Computed values

Task: estimate the GGA-PBE result for SSeZn2 [P-4m2] (biaxially strained by +1.5% in the (110) plane).
Answer: lattice constant a 3.951 Å, lattice constant c 5.672 Å, density 4.537 g/cm³, mean distance to the nearest neighbour 2.411 Å, shortest distance from Se to its first shell of neighbours 2.475 Å and longest distance from Se to its first shell of neighbours 2.475 Å

Task: estimate the PBE+U result for MnO9P3Rb [R3].
Answer: lattice constant a 10.67 Å and lattice constant c 7.254 Å

Q: What does GGA-PBE give for PRuSc [P-62m] (biaxially strained by +2% in the (0001) plane)?
A: The lattice constant a is 6.692 Å, the lattice constant c is 3.583 Å, the density is 6.346 g/cm³, the mean distance to the nearest neighbour is 2.551 Å, the shortest distance from P to its first shell of neighbours is 2.414 Å and the longest distance from P to its first shell of neighbours is 2.732 Å.

Q: What does GGA-PBE give for MgZnO2 [R-3m]?
A: The lattice constant a is 3.042 Å, the lattice constant c is 14.81 Å, the density is 5.106 g/cm³, the mean distance to the nearest neighbour is 2.136 Å, the shortest distance from Mg to its first shell of neighbours is 2.124 Å and the longest distance from Mg to its first shell of neighbours is 2.124 Å.

Q: What does r²SCAN give for S2Sb2Te [I4/mmm] (at 6 GPa)?
A: The lattice constant a is 4.389 Å, the lattice constant c is 12.14 Å, the density is 6.182 g/cm³, the mean distance to the nearest neighbour is 2.790 Å, the shortest distance from Te to its first shell of neighbours is 3.499 Å and the longest distance from Te to its first shell of neighbours is 3.745 Å.

Task: estimate the rev-vdW-DF2 result for Mo3Te8W [Pmm2] (biaxially strained by -0.8% in the (010) plane).
Answer: lattice constant a 3.506 Å, lattice constant b 14.13 Å, lattice constant c 6.075 Å, density 8.234 g/cm³, mean distance to the nearest neighbour 2.727 Å and shortest distance from Mo to its first shell of neighbours 2.726 Å

Q: What does GGA-PBEsol give for Pb2GeS3 [P-3m1]?
A: The lattice constant a is 4.025 Å, the lattice constant c is 9.967 Å, the density is 6.924 g/cm³, the mean distance to the nearest neighbour is 2.825 Å, the shortest distance from Ge to its first shell of neighbours is 2.728 Å and the longest distance from Ge to its first shell of neighbours is 2.728 Å.

Q: What does GGA-PBE give for Mn4O3S3 [R32] (biaxially strained by +3% in the (0001) plane)?
A: The lattice constant a is 5.660 Å, the lattice constant c is 14.81 Å, the density is 4.411 g/cm³, the mean distance to the nearest neighbour is 2.122 Å, the shortest distance from Mn to its first shell of neighbours is 2.019 Å and the longest distance from Mn to its first shell of neighbours is 2.266 Å.

Q: What does r²SCAN give for bismuth scandate (BiScO3) [R-3c]?
A: The lattice constant a is 5.739 Å, the lattice constant c is 13.78 Å, the density is 7.652 g/cm³ and the mean distance to the nearest neighbour is 2.136 Å.

Task: estimate the GGA-PBEsol result for InAl3P2As2 [R3m] (at 4 GPa).
Answer: lattice constant a 3.950 Å, lattice constant c 77.35 Å, density 3.884 g/cm³, mean distance to the nearest neighbour 2.379 Å, shortest distance from In to its first shell of neighbours 2.464 Å and longest distance from In to its first shell of neighbours 2.579 Å

Task: estimate the GGA-PBE result for Al2C3Hf5 [R-3m] (at 12 GPa).
Answer: lattice constant a 3.213 Å, lattice constant c 49.80 Å, density 10.99 g/cm³, mean distance to the nearest neighbour 2.362 Å, shortest distance from Hf to its first shell of neighbours 2.198 Å and longest distance from Hf to its first shell of neighbours 2.304 Å

Q: What does GGA-PBE give for Cu3InO2 [R-3m]?
A: The lattice constant a is 5.937 Å, the lattice constant c is 9.816 Å, the density is 5.609 g/cm³ and the mean distance to the nearest neighbour is 1.974 Å.

Task: estimate the rev-vdW-DF2 result for Bi2Ge2Te5 [R3m] (biaxially strained by -1% in the (0001) plane).
Answer: lattice constant a 4.245 Å, lattice constant c 54.46 Å, density 7.042 g/cm³, mean distance to the nearest neighbour 2.980 Å, shortest distance from Ge to its first shell of neighbours 2.835 Å and longest distance from Ge to its first shell of neighbours 2.844 Å
As measured, unstrained Bi2Ge2Te5 (trigonal, P-3m1) has a density of 7.17 g/cm³ (293 K, from X-ray cell).

Q: What does GGA-PBE give for BiFe2O6Sb [Cm] (biaxially strained by +1% in the (100) plane)?
A: The lattice constant a is 5.412 Å, the lattice constant b is 5.434 Å, the lattice constant c is 10.04 Å, the density is 6.091 g/cm³, the mean distance to the nearest neighbour is 1.966 Å and the shortest distance from Sb to its first shell of neighbours is 2.054 Å.

Task: estimate the GGA-PBEsol result for Mn2Fe3Co3 [Pmm2] (+1.2% uniaxial strain along [100]) (remark: doubtful).
Answer: lattice constant a 2.462 Å, lattice constant b 7.770 Å, lattice constant c 4.214 Å, density 9.358 g/cm³, mean distance to the nearest neighbour 2.388 Å and shortest distance from Fe to its first shell of neighbours 2.377 Å

Q: What does r²SCAN give for GeMg2O6Sn [Cc] (biaxially strained by +1% in the (100) plane)?
A: The lattice constant a is 10.88 Å, the lattice constant b is 9.196 Å, the lattice constant c is 5.605 Å, the density is 4.335 g/cm³, the mean distance to the nearest neighbour is 1.871 Å and the shortest distance from Ge to its first shell of neighbours is 1.742 Å.